orthorhombic K₂LiSb (Cmcm), neutral lithium self-interstitial (Liᵢ), 32-atom cell; RS-DDH (remark: doubtful: the k-mesh, or the interpolation on it, may be too coarse); calculated widest gap near the Fermi level 0.901 eV